Calculations on the (001) facet of B1 SrO (film thickness 7.8 Å) with r2SCAN meta-GGA yield a valence band maximum below the vacuum level of 3.74 eV.
With rev-vdW-DF2, we obtain for a 2D slab of rhombohedral BN (number of layers: 4) (remark: doubtful) a valence band maximum below the vacuum level of 6.05 eV.
Calculations on the (110) surface of anatase IrO2 [I41/amd] (5.5 Å film) with r²SCAN+D3(BJ) yield a valence band maximum below the vacuum level of 5.79 eV.
Calculations on the (010) facet of ordered InP0.5As0.25Sb0.25 [#8] (film thickness 10.9 Å) with r2SCAN meta-GGA yield a valence band maximum below the vacuum level of 5.13 eV.
Calculations on a (110)-oriented slab of InSb (with a thickness of about 9 Å) with GGA-PBEsol yield a valence band maximum below the vacuum level of 4.56 eV.
With GGA-PBE, we obtain for the (0001) facet of rhombohedral In2O3 (film thickness 7.3 Å) a valence band maximum below the vacuum level of 6.67 eV. As measured, In2O3 (Ia-3) has an ionisation energy of 8.15 eV.
With HSE06@PBE, we obtain for the (11-20) facet of MgPbSSe [#160] (film thickness 8.0 Å) a valence band maximum below the vacuum level of 5.49 eV.
Calculations on the (11-20) facet of ordered Ga0.5Al0.5BN2 [#156] (film thickness 7.2 Å) with AM05 yield a valence band maximum below the vacuum level of 5.02 eV.
With DFT-LDA, we obtain for a sheet of SnPtS4 [P2/m] (1 layer) a valence band maximum below the vacuum level of 6.20 eV.
Calculations on a 2D slab of SnGePBr with GGA-PBEsol yield a valence band maximum below the vacuum level of 5.20 eV.
Calculations on the (100) surface of HfZrO4 [Pmmn] (7.1 Å film) with PBE0@PBE yield a valence band maximum below the vacuum level of 7.39 eV.
Calculations on a 2D slab of PtHfSSe3 [#6] (thickness 1 layer) with r²SCAN+rVV10 (remark: doubtful) yield a valence band maximum below the vacuum level of 5.64 eV.
With r2SCAN meta-GGA, we obtain for the (100) surface of ZrGe2SiO8 [Cmmm] (9.3 Å film) a valence band maximum below the vacuum level of 7.15 eV.
Calculations on the (100) facet of t-HfO2 (film thickness 7.1 Å) with rev-vdW-DF2 yield a valence band maximum below the vacuum level of 6.12 eV.
With DFT-LDA, we obtain for a 2D slab of WSSe [#160] (number of layers: 2) (remark: doubtful) a valence band maximum below the vacuum level of 5.86 eV.
With GGA-PBE, we obtain for the (110) facet of SnBeP2 [#122] (film thickness 9.5 Å) a valence band maximum below the vacuum level of 5.12 eV.
Calculations on a 2D slab of GaS [#166] (number of layers: 3) with PBE+D3(BJ) yield a valence band maximum below the vacuum level of 5.79 eV. As measured, GaS (P63/mmc) has an ionisation energy of 6.5 eV.
With LAK, we obtain for a (110)-oriented slab of InP (with a thickness of about 8 Å) a valence band maximum below the vacuum level of 5.62 eV.
Calculations on the (100) facet of Ge5Si [#44] (hydrogen-terminated film, 8.0 Å thick) with HSE06 hybrid DFT yield a valence band maximum below the vacuum level of 4.91 eV.
With DFT-LDA, we obtain for a 2D slab of 4H-GaSe (thickness 1 layer) a valence band maximum below the vacuum level of 5.98 eV. Experimentally, GaSe (phase not stated) has an ionisation energy of 5.4 eV.
Calculations on a 2D slab of ordered InTe0.5Se0.5 with r2SCAN meta-GGA (remark: doubtful) yield a valence band maximum below the vacuum level of 5.83 eV.
Calculations on the (11-20) facet of GaAuSTe [#160] (film thickness 8.5 Å) with GGA-PBE yield a valence band maximum below the vacuum level of 5.28 eV.
Calculations on a sheet of PbF4 [I4/mmm] (2 layers) with PBE0@PBE (remark: doubtful: the k-points may have missed a band edge, or a crossing of bands) yield a valence band maximum below the vacuum level of 12.95 eV.
With GGA-PBEsol, we obtain for the (001) facet of B1 ZnO (film thickness 8.5 Å) a valence band maximum below the vacuum level of 5.20 eV. When ZnO (P63mc) is measured, the ionisation energy is 7.92 eV.